Q: What does r²SCAN give for intermetallic CaY₂Sn₉ in P4/mmm, #123?
A: The real dielectric function ε1(633 nm) is -24 and the Im(ε) at 633 nm is 24.

Task: estimate the r²SCAN result for intermetallic Nb₂V₅Mo₄ in P1̄, #2.
Answer: real dielectric function ε1(633 nm) -3.5 and Im(ε) at 633 nm 29

Q: What does r²SCAN give for intermetallic Ca₃Pt₂Sn₄ in C2/m, #12?
A: The real dielectric function ε1(633 nm) is 0.30 and the Im(ε) at 633 nm is 13.

Q: What does r²SCAN give for intermetallic Mg₃Ir in Pnma, #62?
A: The real dielectric function ε1(633 nm) is -5.3 and the Im(ε) at 633 nm is 19.

Q: What does r²SCAN give for Sc6BiAs2P3 in C2/m?
A: The real dielectric function ε1(633 nm) is 8.2 and the Im(ε) at 633 nm is 13.

Task: estimate the r²SCAN result for Au10Zn6Ga in P-31m.
Answer: real dielectric function ε1(633 nm) -17 and Im(ε) at 633 nm 15

Q: What does r²SCAN give for intermetallic YPd₁₅Bi₄ in P4/mmm, #123?
A: The real dielectric function ε1(633 nm) is -5.2 and the Im(ε) at 633 nm is 34.

Task: estimate the r²SCAN result for intermetallic Zr₆RhSn₂ in P6̄2m, #189.
Answer: real dielectric function ε1(633 nm) -0.72 and Im(ε) at 633 nm 20

Task: estimate the r²SCAN result for TiRuPtZn in F-43m.
Answer: real dielectric function ε1(633 nm) 8.2 and Im(ε) at 633 nm 22

Q: What does r²SCAN give for the barium strontium gallium silicide Ba₂SrGa₂Si₂ in Immm, #71?
A: The real dielectric function ε1(633 nm) is 8.2 and the Im(ε) at 633 nm is 15.

Q: What does r²SCAN give for intermetallic Sr₂MgPt₂Sn₃ in Cm, #8?
A: The real dielectric function ε1(633 nm) is 0.47 and the Im(ε) at 633 nm is 16.

Q: What does r²SCAN give for the scandium zirconium tin boride Sc₂ZrSnB in P4/mmm, #123?
A: The real dielectric function ε1(633 nm) is 11 and the Im(ε) at 633 nm is 22.

Q: What does r²SCAN give for Rb4AcPa3O12 in Im-3m?
A: The real dielectric function ε1(633 nm) is 1.4 and the Im(ε) at 633 nm is 0.83.

Q: What does r²SCAN give for InGa6Al in Amm2?
A: The real dielectric function ε1(633 nm) is -50 and the Im(ε) at 633 nm is 21.

Q: What does r²SCAN give for intermetallic Pd₃Au₂Zn in Cmmm, #65?
A: The real dielectric function ε1(633 nm) is -8.4 and the Im(ε) at 633 nm is 18.

Task: estimate the r²SCAN result for intermetallic Sc₂ZnGa₃ in Fmmm, #69.
Answer: real dielectric function ε1(633 nm) 4.7 and Im(ε) at 633 nm 22

Q: What does r²SCAN give for Ti₅BBi₃ in P6₃/mcm, #193?
A: The real dielectric function ε1(633 nm) is 0.94 and the Im(ε) at 633 nm is 23.

Q: What does r²SCAN give for the praseodymium palladium arsenide PrPd₂As₂ in I4/mmm, #139?
A: The real dielectric function ε1(633 nm) is 0.72 and the Im(ε) at 633 nm is 13.

Task: estimate the r²SCAN result for LaRhPtAl2 in P4/nmm.
Answer: real dielectric function ε1(633 nm) -2.3 and Im(ε) at 633 nm 16

Q: What does r²SCAN give for intermetallic Zr₅Zn₄In in P4/mmm, #123?
A: The real dielectric function ε1(633 nm) is 5.6 and the Im(ε) at 633 nm is 25.

Q: What does r²SCAN give for intermetallic Ca₃Ag₄Al₄ in I4̄3m, #217?
A: The real dielectric function ε1(633 nm) is -6.2 and the Im(ε) at 633 nm is 24.

Task: estimate the r²SCAN result for TiTa2Mo in P4/mmm.
Answer: real dielectric function ε1(633 nm) -2.5 and Im(ε) at 633 nm 20

Q: What does r²SCAN give for the zirconium ruthenium gallium germanide Zr₃RuGa₃Ge₂ in P6̄2m, #189?
A: The real dielectric function ε1(633 nm) is 5.8 and the Im(ε) at 633 nm is 22.

Q: What does r²SCAN give for the palladium germanide PdGe₄ in Ccce, #68?
A: The real dielectric function ε1(633 nm) is -6.2 and the Im(ε) at 633 nm is 36.